DFT results

At the r²SCANh level, monoclinic TlAgCdS₂ [P2/c, monoclinic] (on the lattice of KAgCdS2) shows a theoretical min. direct gap of 2.836 eV. At the DFT-LDA level, monoclinic aluminum trichloride [P2₁/c, monoclinic] (at 8 GPa) shows a theoretical min. direct gap of 4.010 eV.